aravaipaite (Pb3AlF9·H2O) (space group P-1) / r²SCAN shifted to the HSE06 gap + SOC / long-wavelength refractive index: 1.73 / electronic dielectric constant: 3.01 / index of refraction at 589 nm: 1.76 / optical anisotropy Δn in the long-wavelength limit: 0.010 / optical birefringence at 589 nm: 0.011 / Abbe's number: 38; vs expt.: refractive index 1.69 (aravaipaite, single crystal, at 589 nm, middle principal value)
MnSn3Br6Cl2 (space group C2/m) / r²SCAN+U+rVV10 shifted to the HSE06 gap / long-wavelength refractive index: 2.25 / electronic dielectric constant: 5.05 / index of refraction at 589 nm: 2.41 / optical anisotropy Δn in the long-wavelength limit: 0.118 / optical birefringence at 589 nm: 0.156 / Abbe's number: 9.1
NaTl2NbSe4 (space group I-4) / r²SCAN+rVV10 shifted to the HSE06 gap / long-wavelength refractive index: 2.60 / electronic dielectric constant: 6.77 / index of refraction at 589 nm: 2.98 / optical anisotropy Δn in the long-wavelength limit: 0.015 / optical birefringence at 589 nm: 0.050 / threshold energy for direct absorption of 1 per micrometer: 2.51 eV
Rb3VCl7 (space group P4/mbm) / r²SCAN+U+rVV10 shifted to the HSE06 gap / long-wavelength refractive index: 1.85 / electronic dielectric constant: 3.41 / index of refraction at 589 nm: 2.01 / optical anisotropy Δn in the long-wavelength limit: 0.031 / optical birefringence at 589 nm: 0.057 / threshold energy for direct absorption of 1 per micrometer: 2.30 eV